Q: What does HSE06 give for CuHg2GaTe4 (I-42m)?
A: The effective mass of electrons is 0.05 m_0.